Calculated properties

PET-OMat-S (machine-learned potential) run on tetragonal AgCa2Cd in P4/mmm finished: alloy formation enthalpy from the Pm-3m parent compounds CaAg and CaCd = 14.86 meV atom⁻¹